Calculated properties

According to N12, Cr<sub>2</sub>Pd<sub>3</sub>Pt<sub>3</sub> (Fmmm) (ferromagnetic order) (remark: doubtful: it includes the strain energy of another functional's geometry) has a formation energy per atom of -0.1 eV/atom.
At the r2SCAN+rVV10 level, SnGeP<sub>4</sub>Te<sub>8</sub> (C2/m) (same cell size and shape as SnGeAs<sub>4</sub>Te<sub>8</sub>) (remark: doubtful: a control may not isolate what it is meant to, or may not be quite as described) shows a calculated band gap of 0.2 eV.
At the GGA-PBEsol level, TaNb<sub>2</sub>CrN<sub>4</sub> (R3m) shows a volume of 10 Å³/atom.
According to TASK, Au<sub>7</sub>Pd<sub>2</sub>In<sub>2</sub> (Immm) has a density of states within about 0.4 eV of the Fermi energy of 0.283 states/eV per atom.